* GaAu<sub>2</sub>Zr (Fm-3m): r²SCAN lattice constant a 6.620 Å
* Pd<sub>7</sub>Pt<sub>3</sub> (C2/m), (100) surface plane, 20.6 Å film: r²SCAN surface energy 1.99 J/m²